DFT (r2SCAN) run on orthorhombic Sr2Au3Bi [Fmmm], (102) facet finished: surface energy γ = 0.54 J/m²
DFT (r2SCAN) run on δ-NbNi3, (001) facet, no spin finished: surface energy γ = 2.35 J/m²
DFT (r2SCAN) run on alpha-Na2UO4, (100) facet finished: surface energy γ = 0.58 J/m²
r2SCAN+rVV10 run on rhombohedral Nb8Fe [R-3], (10-10) facet finished: surface energy γ = 2.51 J/m²
DFT (r2SCAN) run on HgCdSeS [I212121], (001) surface (remark: may be polar) finished: surface energy γ = 1.04 J/m²
DFT (r2SCAN) run on orthorhombic Tl2GeO3 [Cmc21], (100) facet finished: surface energy γ = 0.07 J/m²
DFT (r2SCAN) run on tetragonal RuIn3 [P42/mnm], (111) facet finished: surface energy γ = 1.08 J/m²
r2SCAN+rVV10 run on monoclinic Cd2BeTe3 [Cc], (22-1) facet finished: surface energy γ = 0.53 J/m²
DFT (r2SCAN) run on rhombohedral Ac3Pt8Au [R3m], (11-26) facet finished: surface energy γ = 1.32 J/m²
DFT (r2SCAN) run on orthorhombic ScNiCu [Pnma], (101) facet, no spin finished: surface energy γ = 1.67 J/m²
DFT (r2SCAN) run on rhombohedral Mg3Ir2In2 [R-3m], (01-15) facet finished: surface energy γ = 1.12 J/m²
r2SCAN+rVV10 run on monoclinic Bi3Te2Se2 [C2/m], (20-1) facet finished: surface energy γ = 0.24 J/m²